{"formula": "surface decomposition of SiClCH₂CHCH₂* to SiCH₂CHCH₂* + Cl* on the Si termination of CoSi₂(111)", "xc": "harmonic transition-state theory on rev-vdW-DF2", "remark": "this method missed its lab check on barriers; the saddle has no imaginary mode on a rigid slab", "base-10 logarithm of the forward reaction rate constant in s⁻¹ at 200 °C": 3.4, "base-10 logarithm of the forward reaction rate constant in s⁻¹ at 300 °C": 5.2, "base-10 logarithm of the forward reaction rate constant in s⁻¹ at 400 °C": 6.4, "log10 kb (s⁻¹ per site, unit coverages) at 300 °C": 5.7}
{"formula": "the reaction OCHNCHO* + O* → OCHNCO* + OH* on Cu(111)", "xc": "harmonic transition-state theory on optB88-vdW//rev-vdW-DF2", "remark": "the same calculation in rev-vdW-DF2 missed its lab check on barriers", "log10 of the forward rate coefficient in s⁻¹ per surface site at 200 °C, for unit coverages of the reactants": -2.1, "log10 of the forward rate coefficient in s⁻¹ per surface site at 300 °C, for unit coverages of the reactants": 0.6, "log10 of the forward rate coefficient in s⁻¹ per surface site at 400 °C, for unit coverages of the reactants": 2.5, "log10 kb (s⁻¹ per site, unit coverages) at 300 °C": 3.2}
{"formula": "splitting of Ta((CH₃)₃CN)(NH₂) into Ta(NH₂) and (CH₃)₃CN (all species adsorbed) on nitrogen-terminated epsilon-TaN(101̄1)", "xc": "harmonic transition-state theory on r²SCAN+rVV10//rev-vdW-DF2", "remark": "the same calculation in rev-vdW-DF2 missed its lab check on barriers", "base-10 logarithm of the forward reaction rate constant in s⁻¹ at 200 °C": 0.9, "base-10 logarithm of the forward reaction rate constant in s⁻¹ at 300 °C": 3.1, "base-10 logarithm of the forward reaction rate constant in s⁻¹ at 400 °C": 4.6, "log10 kb (s⁻¹ per site, unit coverages) at 300 °C": 5.5}
{"formula": "SiCl₃CH₃* → CH₃* + SiCl₃* on Si-terminated C54-TiSi₂(111)", "xc": "harmonic transition-state theory on r²SCAN+rVV10//rev-vdW-DF2", "remark": "the same calculation in rev-vdW-DF2 missed its lab check on barriers", "base-10 logarithm of the forward reaction rate constant in s⁻¹ at 200 °C": -12.8, "base-10 logarithm of the forward reaction rate constant in s⁻¹ at 300 °C": -8.3, "base-10 logarithm of the forward reaction rate constant in s⁻¹ at 400 °C": -5.1, "log10 kb (s⁻¹ per site, unit coverages) at 300 °C": -9.0, "log10 of the reaction probability per gas-surface collision at 300 °C": -21.3}
{"formula": "cyclo[C(CHC)CHCHCHCH]* → cyclo[C(CHC)CCHCHCH]* + H* on Ru(0001)", "xc": "harmonic transition-state theory on rev-vdW-DF2", "remark": "this method missed its lab check on barriers", "base-10 logarithm of the forward reaction rate constant in s⁻¹ at 200 °C": 1.7, "base-10 logarithm of the forward reaction rate constant in s⁻¹ at 300 °C": 3.7, "base-10 logarithm of the forward reaction rate constant in s⁻¹ at 400 °C": 5.1, "log10 kb (s⁻¹ per site, unit coverages) at 300 °C": 7.7}
{"formula": "CH₃OH* → CH₃O* + H* on N/Ti-terminated TiN(100)", "xc": "harmonic transition-state theory on r²SCAN+rVV10//rev-vdW-DF2", "remark": "the same calculation in rev-vdW-DF2 missed its lab check on barriers", "base-10 logarithm of the forward reaction rate constant in s⁻¹ at 200 °C": 10.0, "base-10 logarithm of the forward reaction rate constant in s⁻¹ at 300 °C": 10.4, "base-10 logarithm of the forward reaction rate constant in s⁻¹ at 400 °C": 10.7, "log10 kb (s⁻¹ per site, unit coverages) at 300 °C": 4.8, "log10 of the reaction probability per gas-surface collision at 300 °C": 0.0}
{"formula": "the reaction MoOBr4* → MoOBr3* + Br* on Mo(321)", "xc": "harmonic transition-state theory on rev-vdW-DF2", "remark": "this method missed its lab check on barriers", "base-10 logarithm of the forward reaction rate constant in s⁻¹ at 200 °C": 12.0, "base-10 logarithm of the forward reaction rate constant in s⁻¹ at 300 °C": 12.0, "base-10 logarithm of the forward reaction rate constant in s⁻¹ at 400 °C": 12.0, "log10 kb (s⁻¹ per site, unit coverages) at 300 °C": -9.3, "log10 of the reaction probability per gas-surface collision at 300 °C": 0.0}
{"formula": "surface decomposition of AlBrI₂* to AlI₂* + Br* on the Al termination of Al₃Ta(110)", "xc": "harmonic transition-state theory on r²SCAN+rVV10//rev-vdW-DF2", "remark": "the same calculation in rev-vdW-DF2 missed its lab check on barriers", "base-10 logarithm of the forward reaction rate constant in s⁻¹ at 200 °C": 7.9, "base-10 logarithm of the forward reaction rate constant in s⁻¹ at 300 °C": 8.7, "base-10 logarithm of the forward reaction rate constant in s⁻¹ at 400 °C": 9.3, "log10 kb (s⁻¹ per site, unit coverages) at 300 °C": 11.5, "log10 of the reaction probability per gas-surface collision at 300 °C": 0.0}
{"formula": "dissociation of adsorbed CH₃C(C)N into adsorbed CH₃CC and N on Co(0001)", "xc": "harmonic transition-state theory on optB88-vdW//rev-vdW-DF2", "remark": "the same calculation in rev-vdW-DF2 missed its lab check on barriers", "base-10 logarithm of the forward reaction rate constant in s⁻¹ at 200 °C": 4.4, "base-10 logarithm of the forward reaction rate constant in s⁻¹ at 300 °C": 6.0, "base-10 logarithm of the forward reaction rate constant in s⁻¹ at 400 °C": 7.1, "log10 kb (s⁻¹ per site, unit coverages) at 300 °C": 3.0}
{"formula": "dissociation of adsorbed COOH into adsorbed CO₂ and H on Rh(111)", "xc": "harmonic transition-state theory on optB88-vdW//rev-vdW-DF2", "remark": "the same calculation in rev-vdW-DF2 missed its lab check on barriers", "base-10 logarithm of the forward reaction rate constant in s⁻¹ at 200 °C": 4.7, "base-10 logarithm of the forward reaction rate constant in s⁻¹ at 300 °C": 6.2, "base-10 logarithm of the forward reaction rate constant in s⁻¹ at 400 °C": 7.2, "log10 kb (s⁻¹ per site, unit coverages) at 300 °C": 3.7}
{"formula": "the reaction Co(CO)(NO)* → Co(CO)* + NO* on Co/Si-terminated CoSi(100)", "xc": "harmonic transition-state theory on optB88-vdW//rev-vdW-DF2", "remark": "the same calculation in rev-vdW-DF2 missed its lab check on barriers; an earlier saddle may be higher", "base-10 logarithm of the forward reaction rate constant in s⁻¹ at 200 °C": 5.0, "base-10 logarithm of the forward reaction rate constant in s⁻¹ at 300 °C": 6.3, "base-10 logarithm of the forward reaction rate constant in s⁻¹ at 400 °C": 7.3, "log10 kb (s⁻¹ per site, unit coverages) at 300 °C": 10.9}
{"formula": "surface reaction Al(CH₃)₂_ads → Al(CH₃)_ads + CH₃_ads on Al₃Ti(110), Al termination", "xc": "harmonic transition-state theory on r²SCAN+rVV10//rev-vdW-DF2", "remark": "the same calculation in rev-vdW-DF2 missed its lab check on barriers; no saddle, as the path falls straight to the products", "base-10 logarithm of the forward reaction rate constant in s⁻¹ at 200 °C": 12.3, "base-10 logarithm of the forward reaction rate constant in s⁻¹ at 300 °C": 12.3, "base-10 logarithm of the forward reaction rate constant in s⁻¹ at 400 °C": 12.3, "log10 kb (s⁻¹ per site, unit coverages) at 300 °C": 12.0}